Simulation summary

When Si4Ge2CSn (P3m1) is calculated with PBE (remark: doubtful: the cell and its end members may not have kept one structure), the energy of mixing from Si4Ge3Sn and Si4C3Sn in the P3m1 structure is 163.9 meV/atom.
When ZrTiSi2 (Pmn21) is calculated with PBE, the density of states within about 0.4 eV of the Fermi level is 0.385 states/eV per atom.
We ran PBEsol on SnSiO4 (Pmn21) and found that its energy of formation is -2.16 eV per atom.
We ran PBEsol on TiPd2Zn(110) surface (P4/mmm) (film thickness 6.8 Å) and found that its mean distance to the nearest neighbour is 2.614 Å, its distance between the film's outermost nuclei is 4.779 Å and its shortest distance between two atoms is 2.552 Å.
We ran LDA on a sheet of TiMoS4 (Cm) (2 layers) and found that its density of states within about 0.2 eV of the Fermi level is 0.557 states/eV per atom.
When zinc-blende gallium arsenide(110) surface (F-43m) (film thickness 16.3 Å) is calculated with WC, the ionization potential is 4.84 eV. In experiments on it, the ionisation energy is 5.47 eV ((110) face, 300 K, photoelectric threshold).
When MnTaO4 (C2/m) is calculated with PBE (remark: doubtful: the gap is so narrow that the bands may be inverted), the hole mass (harmonic mean over directions) is 4.913 m_e.
We ran PBE on the (11-20) surface of Ru2N (R-3m) (6.9 Å film) and found that its density of states within about 0.2 eV of the Fermi level is 1.103 states/eV per atom.